| Crystal | Symmetry | Theory | E_f [eV atom⁻¹] | experiment |
|---|---|---|---|---|
| dilithium metasilicate | P3_1 | DFT-r2SCAN | -2.7 | Li2SiO3 (amorphous): formation enthalpy -376.7 kcal/mol (298 K, glass) |
| Rb2Mn3S4 | Fmmm | DFT-r2SCAN | -1.0 | - |
| SrMgAl | P-62m | DFT-r2SCAN | -0.1 | - |
| iron sesquioxide | C2/m | r2SCAN+U+rVV10 | -1.7 | Fe2O3 (hematite, R-3c): formation enthalpy -196.5 kcal/mol, or -1.704 eV/atom (298 K) |
| Pb2OF4 | C2/c | DFT-r2SCAN | -2.0 | - |
| BePdBr4 | C2/c | HSE06+D3 | -0.7 | - |
| Cs3Na2In3Br12 | P-4m2 | DFT-r2SCAN | -1.5 | - |
| Nb4O5Cl8 | P2 | r2SCAN+rVV10 | -2.2 | - |
| SrRu2GeSi | Fdd2 | DFT-r2SCAN | -0.7 | - |
| Ra2GaSbO6 | Fm-3m | DFT-r2SCAN | -2.3 | - |
| CsW2Cl7 | P42/mmc | r2SCAN+U+rVV10 | -1.3 | - |
| ZnIn2S4 | Cmc21 | r2SCAN+rVV10 | -0.8 | - |
| Cs4PtCN2 | C2/m | DFT-r2SCAN | -0.4 | - |
| CdIn2Cl4 | I4/mmm | r2SCAN+rVV10 | -1.1 | - |
| Ba2Ca2Fe4O9 | P4/mmm | DFT-r2SCAN | -2.3 | - |
| sodium trifluorocuprate perovskite | - | DFT-r2SCAN | -2.3 | - |
| LaNiGe3 | I4mm | DFT-r2SCAN | -0.6 | - |
| WOsB4 | Pmma | DFT-PBE | -0.3 | - |
| NaMn2Ge2 | I4/mmm | DFT-r2SCAN | -0.2 | - |
| LaZn3P3 | P6_3/mmc | DFT-r2SCAN | -0.8 | - |
| CoTcCl6 | P2/m | r2SCAN+U+rVV10 | -1.0 | - |
| TlV(SO4)2 | C2/m | DFT-r2SCAN | -1.7 | - |
| Al3BO6 | Pmn21 | DFT-r2SCAN | -3.1 | - |
| TaOF3 | Cmcm | DFT-r2SCAN | -3.4 | - |
| Ru3Rh5 | Cmmm | DFT-PBE | 0.0 | - |
| Hg2AsF6 | P21/c | DFT-r2SCAN | -1.9 | - |
| chromium ditelluride | Pnnm | DFT-r2SCAN | -0.3 | - |
| zinc tungsten oxide | P6_422 | DFT-PBE | -2.0 | ZnWO4 (P2/c): formation enthalpy -293 kcal/mol (298 K) |
| MnP-type FeAs | Pnma | DFT-r2SCAN | -0.1 | formation enthalpy -43.51 kJ/mol (westerveldite, 298.15 K) |
| CsNdO2 | P63/mmc | DFT-PBE | -2.5 | - |
| ordered Na0.8Li0.2F | I4/mmm | DFT-r2SCAN | -3.0 | - |
| NaTaN2 | R-3m | r2SCAN+rVV10 | -1.2 | - |